{"formula": "C₄H₄TlI₃N₂", "sg": "P1̄", "case": "ε_[010] = +1.5%, uniaxial", "xc": "r²SCAN+D3(BJ)", "lattice constant a [Å]": 7.393, "unit-cell parameter b [Å]": 9.648, "lattice parameter c [Å]": 9.625, "crystal density [g/cm^3]": 3.776, "⟨d_NN⟩ [Å]": 1.571, "minimum first-shell distance around N [Å]": 1.330}
{"formula": "ZrNbGaC", "sg": "P-3m1", "case": "P3m1 order with 0% unlike pairs", "xc": "hybrid DFT (HSE06)", "calculated band-gap energy [eV]": 0.0}
{"formula": "HgZn₄S₃Se₂", "sg": "Imm2", "case": "-2.4% equibiaxial strain in (100)", "xc": "DFT (r2SCAN)", "cell volume per atom [A^3/atom]": 21}
{"formula": "Ba₂IrO₄", "sg": "I4/mmm", "case": "-2% equibiaxial strain in (001)", "xc": "DFT (r2SCAN)", "lattice strain Δd/d_0 of the (001) planes [%]": 1.258}
{"formula": "GeI₃", "sg": "R3̄", "case": "at 4 GPa", "xc": "DFT-LDA", "calculated band-gap energy [eV]": 1.1}
{"formula": "In₂Ga₂NSb₃", "sg": "R3̄m", "xc": "optPBE-vdW", "cell volume per atom [A^3/atom]": 23}
{"formula": "Ag₂HfS₂Se", "sg": "C2/m", "case": "ε_[010] = +2%, uniaxial", "xc": "DFT (PBEsol)", "cell volume per atom [A^3/atom]": 22}
{"formula": "Mn₆SiGeC₂", "sg": "I4̄2m", "xc": "DFT (r2SCAN)", "cell volume per atom [A^3/atom]": 11}
{"formula": "Li₃NpO₄", "sg": "Fmmm", "xc": "hybrid DFT (HSE06)", "highest spin magnetic moment among all atomic sites [μB]": 1.734}
{"formula": "Ru₃Ni₂Cu", "sg": "P4mm", "xc": "DFT (PBEsol)", "mean density of states in a window of roughly ±0.2 eV centred on E_F [states/eV per atom]": 1.211}
{"formula": "C₁₀H₁₀At₂N₂Pd", "sg": "C2/m", "xc": "revM06", "calculated lowest direct bandgap [eV]": 3.961}
{"formula": "BaAg₂PbSSe₃", "sg": "Cm", "case": "in the BaAg₂GeSSe₃ lattice", "xc": "hybrid DFT (HSE06)", "calculated band-gap energy [eV]": 0.0}